hexagonal Hf2Se (P6_3/mmc, hexagonal) / BEEF-vdW (remark: without LO-TO splitting) / highest phonon wavenumber at q = 0 (without LO–TO splitting): 207 cm^-1